Calculated properties

Compound	Case	Theory	Remark	Result
InGaZnO4 quenched into the amorphous state at 270 K ps⁻¹	In atom (bonded to 5 O at 2.13 to 2.21 Å), melt-quench model no. 8, without defects	r2SCAN with semicore states	such values missed their lab check, which had only other elements; a learned potential made the glass; the sign means little, as η is near 1	C_Q(¹¹⁵In) 264 MHz
a-In-Zn-O (cation ratio In:Zn = 1:3)	In atom (neighbours O at 2.09, 2.13, 2.19, 2.20 and 2.28 Å; H at 2.00 Å; nearest metal Zn at 2.82 Å; 2.0 Å from the defect) at interstitial H (charge -1; as H on metal; nearest metals In at 2.0 Å, In at 2.1 Å, Zn at 2.4 Å, Zn at 2.6 Å and Zn at 2.7 Å)	HSE06 on r2SCAN geometries	such values missed their lab check, which had only other elements; a learned potential made the glass; usually not the lowest form at this charge	C_Q(¹¹⁵In) 128 MHz; η (EFG) 0.64